DFT results

- In₅CuNi₂ (Imm2, No. 44), at 4 GPa: DFT (r2SCAN) density of states within about 0.2 eV of the Fermi energy 0.410 states/eV per atom
- NbCa₂O₄ (I4/mmm, No. 139): DFT (r2SCAN) density of states within about 0.2 eV of the Fermi energy 0.385 states/eV per atom
- CdIr₂Nd (Pmma, No. 51), on the lattice of NdCo2Cd: PBEsol+SOC density of states within about 0.2 eV of the Fermi energy 0.740 states/eV per atom
- Ni₂CoHf₃Si₃ (P3m1, No. 156), +4.5% uniaxial strain along [0001]: DFT (r2SCAN) density of states within about 0.2 eV of the Fermi energy 0.604 states/eV per atom, strain energy 13.62 meV/atom, uniaxial tensile stress (negative in compression) 5.276 GPa
- Ir₅W (Amm2, No. 38), +1.2% biaxial strain in the (100) plane: DFT (PBEsol) density of states within about 0.2 eV of the Fermi energy 0.783 states/eV per atom, strain energy 8.740 meV/atom, average in-plane stress (tensile positive) 8.138 GPa
- MoTiCN (R3m, No. 160): DFT (PBEsol) density of states within about 0.2 eV of the Fermi energy 0.386 states/eV per atom, mean Fermi speed 5.271 10⁵ m/s
- Ir₂Ti₃Ta₃ (R32, No. 155): PBEsol+SOC density of states within about 0.2 eV of the Fermi energy 0.724 states/eV per atom
- GaIr₃Ge₂ (P6/mmm, No. 191): hybrid DFT (HSE06) density of states within about 0.2 eV of the Fermi energy 0.292 states/eV per atom
- MnP-type PdGe (Pnma, No. 62), -2.4% biaxial strain in the (001) plane: WC density of states within about 0.2 eV of the Fermi energy 0.286 states/eV per atom
- CoIrMo₄Si₂ (P4̄m2, No. 115): DFT-LDA density of states within about 0.2 eV of the Fermi energy 0.822 states/eV per atom, DOS spin polarization near E_F 22.59 %, largest single-site spin moment (m_max) 0.686 Bohr magnetons
- Ga₄Cu₂VZr (P4mm, No. 99): hybrid DFT (HSE06) density of states within about 0.2 eV of the Fermi energy 0.389 states/eV per atom
- Sc2ZnCoGa4 (Amm2): SG4 density of states within about 0.2 eV of the Fermi energy 0.391 states/eV per atom
- NiAs-type IrSn (P63/mmc), at 12 GPa: DFT (r2SCAN) density of states within about 0.2 eV of the Fermi energy 0.342 states/eV per atom, mean Fermi speed 8.805 10⁵ m/s
- LaO₂ (Fm3̄m, No. 225): r2SCAN-L density of states within about 0.2 eV of the Fermi energy 1.995 states/eV per atom, mean Fermi speed 1.522 10⁵ m/s
- U₂O₂Cl₅ (Cmmm, No. 65): DFT (r2SCAN) (remark: doubtful) density of states within about 0.2 eV of the Fermi energy 0.631 states/eV per atom, DOS spin polarization near E_F 100 %
- SnAuRhTi (F4̄3m, No. 216): DFT (PBEsol) density of states within about 0.2 eV of the Fermi energy 0.728 states/eV per atom, mean Fermi speed 3.037 10⁵ m/s
- TaS₂ (R3m, No. 160), at 6 GPa: optB88-vdW density of states within about 0.2 eV of the Fermi energy 0.786 states/eV per atom, mean Fermi speed 2.746 10⁵ m/s
- Pd₂PtGe₄ (R3̄m, No. 166): r2SCAN+rVV10 density of states within about 0.2 eV of the Fermi energy 0.334 states/eV per atom
- PbCdAu₂S₃Te (Cm, No. 8), on the lattice of Ag2CdPbS3Te: HISS (remark: doubtful: a control may not isolate what it is meant to, or may not be quite as described) density of states within about 0.2 eV of the Fermi energy 0.282 states/eV per atom
- Y₄Sb₃S (Pmm2, No. 25), on the lattice of Y4Sb3Se: DFT (PBEsol) density of states within about 0.2 eV of the Fermi energy 0.361 states/eV per atom
- GaAg₈ (I4/mmm, No. 139): DFT (PBEsol) density of states within about 0.2 eV of the Fermi energy 0.300 states/eV per atom, Hill shear modulus 28.80 GPa, Young's modulus E in the Hill approximation 79.82 GPa, stiffness matrix element C11 173.6 GPa, stiffness matrix element C12 71.97 GPa, stiffness matrix element C13 104.3 GPa
- Ti3WRu3Co (P4mm): MS-B86bl density of states within about 0.2 eV of the Fermi energy 0.388 states/eV per atom, DOS spin polarization near E_F 14.20 %, largest single-site spin moment (m_max) 1.648 Bohr magnetons
- TaVSiC₃ (P3m1, No. 156), +1% uniaxial strain along [1-100]: v2-sregTM density of states within about 0.2 eV of the Fermi energy 0.463 states/eV per atom
- Fe4Cd3Ge (P4/mmm): DFT (r2SCAN) (remark: doubtful: it relaxed to a cell whose proportions differ from the given one's by over 8%) density of states within about 0.2 eV of the Fermi energy 0.506 states/eV per atom, DOS spin polarization near E_F -47.38 %, stiffness matrix element C11 202.1 GPa, stiffness matrix element C12 48.70 GPa, stiffness matrix element C13 80.38 GPa, stiffness matrix element C33 124.2 GPa
- WC-type MoC: hybrid DFT (HSE06) density of states within about 0.2 eV of the Fermi energy 0.148 states/eV per atom
- W₂SeTe₃ (Pm, No. 6), +2.25% biaxial strain in the (001) plane: revTPSS density of states within about 0.2 eV of the Fermi energy 0.234 states/eV per atom
- NbO (Pm3̄m, No. 221), +6.75% shear strain between [001] and [110]: DFT (PBEsol) density of states within about 0.2 eV of the Fermi energy 0.405 states/eV per atom, strain energy 19.81 meV/atom, shear stress τ 7.560 GPa
- Ni3C (P6322), +2.25% biaxial strain in the (10-10) plane: r2SCAN+rVV10 density of states within about 0.2 eV of the Fermi energy 0.619 states/eV per atom
- ZnIn₂SiO₄ (C2/m, No. 12), +4.5% biaxial strain in the (001) plane: SCAN+rVV10 density of states within about 0.2 eV of the Fermi energy 0.039 states/eV per atom
- NbTaO (P4mm, No. 99): HSE06+D3(BJ) density of states within about 0.2 eV of the Fermi energy 0.403 states/eV per atom
- AlZn₃Sr₂ (P6̄m2, No. 187): DFT (r2SCAN) density of states within about 0.2 eV of the Fermi energy 0.605 states/eV per atom
- CdLaCa (I4mm, No. 107): DFT-LDA density of states within about 0.2 eV of the Fermi energy 0.954 states/eV per atom, mean Fermi speed 2.951 10⁵ m/s